UBi3Tl3Te8 (R-3m)
functional: r2SCAN+rVV10
main component V_zz of the EFG tensor at Tl: -4.38 ×10²¹ V/m²
η_Q(Tl): 0.28
main component V_zz of the EFG tensor at Bi: 9.63 ×10²¹ V/m²
η_Q(Bi): 0.30
modulus of the bismuth nuclear quadrupole coupling e²Qq/h: 98.3 MHz
highest nuclear quadrupole resonance frequency of bismuth: 16.3 MHz

Zn2Ag2Y (I4/mmm)
functional: r2SCAN
main component V_zz of the EFG tensor at Y: 3.64 ×10²¹ V/m²
η_Q(Y): 0.00
main component V_zz of the EFG tensor at Ag: -4.14 ×10²¹ V/m²
η_Q(Ag): 0.00
main component V_zz of the EFG tensor at Zn: -1.61 ×10²¹ V/m²
η_Q(Zn): 0.00